InSbTe3, free-standing 2D crystal by DFT-PBE (remark: doubtful) -> electron affinity χ 4.89 eV
InGaS2, free-standing 2D crystal by DFT (LDA) (remark: doubtful) -> electron affinity χ 4.64 eV
GeSc2Te4, free-standing 2D crystal, ε_xx = +2.4%, other strain components zero, x ∥ shortest lattice vector by DFT-HSE06 -> electron affinity χ 4.22 eV
Ge2Bi3SbTe8, free-standing 2D crystal, biaxial in-plane strain ε = +1.5% by DFT-r2SCAN (remark: doubtful) -> electron affinity χ 4.29 eV
CdGeBr6, free-standing 2D crystal by r²SCAN+SOC -> electron affinity χ 5.34 eV
P, free-standing 2D crystal by DFT-PBE -> electron affinity χ 4.15 eV
WS2, sheet, +1.6% biaxial strain in its plane by DFT-r2SCAN -> electron affinity χ 4.28 eV
InCl, free-standing 2D crystal, lattice parameters set to InBr values by HSE06@PBE -> electron affinity χ 2.41 eV
VReS2Se2, sheet by DFT (LDA) (remark: doubtful) -> electron affinity χ 4.60 eV
WSeTe, free-standing 2D crystal, biaxial in-plane strain ε = +2% by PBE0@PBE (remark: doubtful) -> electron affinity χ 3.43 eV
HfZrSn2S8, free-standing 2D crystal by r²SCAN+rVV10 -> electron affinity χ 5.29 eV
InGaSe2, sheet, +4.8% biaxial strain in its plane by rSCAN -> electron affinity χ 4.98 eV
MgCdCl4, sheet, +2% uniaxial strain in its plane, at right angles to a shortest lattice vector by DFT-PBEsol -> electron affinity χ 3.64 eV
ZrSSe, sheet by DFT-PBE -> electron affinity χ 5.19 eV
InSe, free-standing 2D crystal by DFT (LDA) -> electron affinity χ 4.93 eV
WMoS4, free-standing 2D crystal, biaxial in-plane strain ε = -0.75% by DFT-PBE -> electron affinity χ 3.98 eV
SnGeSSe, free-standing 2D crystal, ε_xx = +2%, other strain components zero, x ∥ shortest lattice vector by HSE06@PBE -> electron affinity χ 3.44 eV
H3OBr, sheet by rSCAN -> electron affinity χ 2.04 eV
GeSc2Se4, free-standing 2D crystal by DFT-r2SCAN (remark: doubtful) -> electron affinity χ 4.96 eV
ZrSnS4, free-standing 2D crystal by DFT-PBE -> electron affinity χ 6.32 eV
GeSSe, sheet, -0.8% biaxial strain in its plane by DFT-HSE06 (remark: doubtful: the step to a band edge, which was taken from another method's bands, may not hold here) -> electron affinity χ 5.22 eV
W2SSe3, free-standing 2D crystal, uniaxial ΔL/L_0 = -0.8% along the in-plane direction orthogonal to a shortest lattice vector by DFT-r2SCAN (remark: doubtful) -> electron affinity χ 3.85 eV
BiSbSe3, sheet by DFT-r2SCAN (remark: doubtful) -> electron affinity χ 5.02 eV
Ge2MoCrTe6, free-standing 2D crystal by rSCAN -> electron affinity χ 4.83 eV
GeTe, free-standing 2D crystal by DFT-PBEsol -> electron affinity χ 3.46 eV
AlBSb2, sheet by DFT-PBEsol -> electron affinity χ 4.15 eV
SnSO4, sheet, -0.5% biaxial strain in its plane by HSE06@PBE -> electron affinity χ 3.26 eV
NbMo2ReS8, free-standing 2D crystal, biaxial in-plane strain ε = +2% by DFT-PBE -> electron affinity χ 4.76 eV
CdI2, free-standing 2D crystal, biaxial in-plane strain ε = +3% by DFT-r2SCAN -> electron affinity χ 3.87 eV
GaTe, free-standing 2D crystal by DFT-PBEsol -> electron affinity χ 3.54 eV
Zn2NCl, free-standing 2D crystal by PBE0@PBE (remark: doubtful) -> electron affinity χ 3.02 eV
InGaSeTe, sheet, +1.2% biaxial strain in its plane by SCAN (remark: doubtful) -> electron affinity χ 4.48 eV